Computed values

| Formula | Space group | Method | Remark | Result |
|---|---|---|---|---|
| orthorhombic NiAl2Cu5 | No. 47 | WC | - | density of states within about 0.2 eV of the Fermi level 0.380 states/eV per atom |
| CaZnPH | P63mc | HSE | doubtful: it includes the strain energy of another functional's geometry | energy of formation -0.76 eV/atom |